DFT results

formula & symmetry & method & result \\
\hline
C14 Laves phase TaFe$_{2}$ & - & r2SCAN+D4 & Ta spin magnetic moment m$_{s}$ 0.26 μB; Fe spin magnetic moment m$_{s}$ 2.53 μB \\
TaMn2 & P63/mmc & r2SCAN+rVV10 & Ta spin magnetic moment m$_{s}$ 0.01 μB; Mn spin magnetic moment m$_{s}$ 2.65 μB \\
C15 Laves phase TaV$_{2}$ & - & HSE06+D3 & Ta spin magnetic moment m$_{s}$ 0.03 μB; V spin magnetic moment m$_{s}$ 0.13 μB \\